an N vacancy with added O near the interface of SiO2 on Si3N4 (model 2), 0.0 Å into the amorphous Si3N4 from interface 1; HISS (remark: one site in one model; the same calculation in HSE06 missed its lab check); ε(+1/0) − E_VBM, a-Si3N4 2.50 eV; ε(0/-1) − E_VBM, a-Si3N4 3.52 eV
α-Al2O3 (space group R-3c), interstitial Al, net spin 1 μB at charge +2 and 0 μB at charge +1; HSE06 (remark: one charge is never the lowest (negative U)); E(+1/+2) - E_VBM 6.16 eV; E_CBM - E(+1/+2) 1.96 eV
clean Si(001)-2×1 at an in-plane strain of −3.0%, reaction N (adatom) + Si (top layer) → N (top layer) + Si (adatom) (incorporation of an adatom), 2.22 nm² cell; HSE06-D3(BJ)//r2SCAN+rVV10 (remark: not checked against measurements); incorporation energy (negative if favorable) -0.88 eV
gas-phase protolysis Ta((CH3)3CN)(N(CH3)2)3 + HCOOH → Ta((CH3)3CN)(N(CH3)2)2(HCOO) + HN(CH3)2; ωB97M-V//ωB97X-D3(BJ) (remark: this method missed its lab check on transition metals' reaction enthalpies); ΔH_rxn at 298 K -83.8 kJ mol⁻¹; Gibbs free energy of reaction at 100 °C and 1 bar -83.0 kJ mol⁻¹; Gibbs free energy of reaction at 200 °C and 1 bar -83.1 kJ mol⁻¹; Gibbs free energy of reaction at 300 °C and 1 bar -83.2 kJ mol⁻¹; Gibbs free energy of reaction at 400 °C and 1 bar -83.3 kJ mol⁻¹
Si3N4(0001) (β phase, OH: 6.0 nm⁻², NH: 6.0 nm⁻²), surface O atom (bonded to Si, and to B of the adsorbate; accepting an H bond from N; level with the adsorbate-free surface's top heavy atom) beside intact adsorbed BF3, coverage 0.67 per nm²; r2SCAN on r2SCAN+rVV10 geometries (remark: the surface is metastable, as it has a lower form; a bond of the surface opens); Bader charge on O in the ground state -1.59 e; Bader charge of O with the core hole (hole charge included) -0.91 e
Zr-doped (11-24)[1-100] symmetric tilt GB in hcp Ru, substituting for Ru 1.2 Å from the boundary plane, one solute atom per 0.65 nm²; r2SCAN (remark: this method missed its lab check); solute segregation energy, referenced to a substitutional site in bulk Ru (negative values favour segregation) -0.27 eV
SiCl4 adsorbed on Ru/Si-terminated CsCl-type RuSi(110) precovered with 6.2 CO per nm², 0.97 nm² cell; rev-vdW-DF2 (remark: this method missed its lab check on clean surfaces); Ead (negative = bound) -0.44 eV; ΔΔE_ads vs. clean surface (positive = weaker binding) -0.02 eV
amorphous In-Ga-O with In:Ga = 1:5, O atom (bonded to 1 In and 3 Ga at 1.86 to 2.39 Å), defect-free, quenched sample 4; r2SCAN with semicore states (remark: such values missed their lab check; a learned potential made the glass); NQCC C_Q for ¹⁷O 3.69 MHz